Calculated properties

NdSbTe (P4/nmm), wavelength: 633, thickness: 10
functional: PBEsol, for the best-conducting or the mean polarisation
lowest plasmon energy (best-conducting or mean polarization): 15.35 eV

Pt2Te3 (R-3m), wavelength: 633, thickness: 10
functional: r2SCAN, for the best-conducting or the mean polarisation
lowest plasmon energy (best-conducting or mean polarization): 19.36 eV

PdSn2 (Fm-3m), wavelength: 633, thickness: 10
functional: r2SCAN, for the best-conducting or the mean polarisation
lowest plasmon energy (best-conducting or mean polarization): 13.35 eV

KAgCuO4 (C2/m), wavelength: 633, thickness: 10
functional: r2SCAN, for the best-conducting or the mean polarisation
lowest plasmon energy (best-conducting or mean polarization): 0.85 eV

Er3Ni2Al2Si2 (Amm2), wavelength: 633, thickness: 10
functional: PBEsol, for the best-conducting or the mean polarisation
remark: above a zero of ε1 at 0.49 eV that is too damped to count
lowest plasmon energy (best-conducting or mean polarization): 15.50 eV

Pa3ZrS4 (Pm-3m), wavelength: 633, thickness: 10
functional: r2SCAN, for the best-conducting or the mean polarisation
lowest plasmon energy (best-conducting or mean polarization): 4.54 eV

LuIrGe (Pnma), wavelength: 633, thickness: 10
functional: r2SCAN, for the best-conducting or the mean polarisation
lowest plasmon energy (best-conducting or mean polarization): 19.04 eV